Computed values

r2SCAN+rVV10 gives a free-standing (110) film of 8 cation layers cut from polar orthorhombic (Pca21) HfO2 (polar axis c, with 3 NH3 taken up on each face per 36 Å² cell) (remark: not checked against measurements) a surface energy (mean of both faces, relative to the crystal and free NH3 at 0 K) of 0.34 J/m², an energy relative to the bulk monoclinic (P21/c) phase and free NH3 at 0 K of 140.6 meV per cation, an energy of the crystal that it was cut from relative to the bulk monoclinic (P21/c) phase of 44.8 meV per cation and an energy change from the bare film (per NH3 taken up, negative if favorable) of -1.318 eV.
LDA on r2SCAN+rVV10 geometries predicts that an unsupported (110) nanosheet comprising 2 cationic layers of orthorhombic Pbcn-ZrO₂ (pristine surface, fixed symmetry, indexed using lattice parameters 5.0, 5.6 and 5.2 Å) (remark: not checked against measurements; the Pbcn crystal isn't quite a minimum; keeps its phase only while its symmetry is held) has a surface energy (mean of both faces) of 1.46 J/m², an energy relative to the bulk monoclinic (P21/c) phase of 1088.5 meV per cation and a magnitude of the difference between its faces' vacuum levels of 0.00 eV.
LDA on r2SCAN+rVV10 geometries gives a free-standing (100) film of 6 cation layers cut from antipolar orthorhombic (Pbca) Hf0.5Zr0.5O2 (indexed on a 10.0 × 5.2 × 5.1 Å cell, Hf and Zr in alternate planes, with 2 × (O replaced by NH) on each face per 27 Å² cell) (remark: not checked against measurements) a surface energy (mean of both faces, relative to the crystal and free NH3 and H2O at 0 K) of 2.97 J/m², an energy relative to the bulk monoclinic (P21/c) phase and free NH3 and H2O at 0 K of 845.6 meV per cation, an energy of the crystal that it was cut from relative to the bulk monoclinic (P21/c) phase of 26.8 meV per cation and an energy change from the bare film (per O replaced by NH, taking up NH3 and giving off H2O, negative if favorable) of 0.758 eV.